HSE run on diamond cubic Si [Fd-3m], N on Si's site next to interstitial O, charge 0, spin 1/2, about C1 symmetry, nucleus: Si with 4 Si at 2.35 to 2.36 Å, 3.74 Å from the atom with the most spin finished: net spin on the atom (in its Voronoi cell) = 0.036 electrons, net s spin on the atom (in its PAW sphere) = 0.004 electrons, net p spin on the atom (in its PAW sphere) = 0.011 electrons, net d spin on the atom (in its PAW sphere) = 0.002 electrons